Calculated properties

A substrate-free layer, 1.07 nm thick, parallel to the (111) plane of cubic AlNi (space group Pm-3m) (conduction along [10-1] at 300 K, decomposed by atomic-sphere projection, ordered array of 7.1 hydrogen adatoms per nm² on the upper face of 13 atomic layers ending in aluminum on both sides) was studied in DFT (r2SCAN), where its G_layer/G_total (ballistic, layer 12 from the top, Ni) equals 12.7 % and its G_layer/G_total (ballistic, layer 13 from the top, Al) equals 2.5 %.
Within DFT (r2SCAN), a substrate-free layer, 0.69 nm thick, parallel to the (112) plane of tetragonal TiAl3 (space group I4/mmm) (D022 structure, 3 atomic layers, 300 K, current along [11-1], by projection on atomic spheres) (remark: magnetic here, unlike the bulk, perhaps spuriously; functionals differ widely on its moments) is found to have a G_layer/G_total (ballistic, layer 1 from the top, Al/Ti) of 36.2 % and a G_layer/G_total (ballistic, layer 2 from the top, Al/Ti) of 27.6 %.
Within DFT (r2SCAN), a substrate-free layer, 0.95 nm thick, parallel to the (100) plane of cubic Rh (space group Fm-3m) (thickness 5 ML, temperature 300 K, current direction [011], resolved by atomic-sphere weights) is found to have a ballistic conductance projected onto layer 1 from the top, normalized to the total of 21.0 %, a ballistic conductance projected onto layer 2 from the top, normalized to the total of 20.6 % and a ballistic conductance projected onto layer 3 from the top, normalized to the total of 16.8 %.
Within DFT (r2SCAN), a substrate-free layer, 0.84 nm thick, parallel to the (001) plane of orthorhombic NiSi (space group Pnma) (atomic layers: 12, termination: Si on Ni (both surfaces), as-cut outer layer spacing: 0.59 Å, adsorbate: O (ordered, top surface, 5.9 atoms/nm²), temperature: 300 K, current direction: [010], projection: atomic spheres) is found to have a proportion of the total ballistic conductance G_bal in the oxygen adlayer of 2.0 %, a G_layer/G_total (ballistic, layer 1 from the top, Si) of 1.8 %, a G_layer/G_total (ballistic, layer 2 from the top, Ni) of 10.1 %, a G_layer/G_total (ballistic, layer 3 from the top, Ni) of 9.4 %, a G_layer/G_total (ballistic, layer 4 from the top, Si) of 2.3 % and a G_layer/G_total (ballistic, layer 5 from the top, Si) of 3.0 %.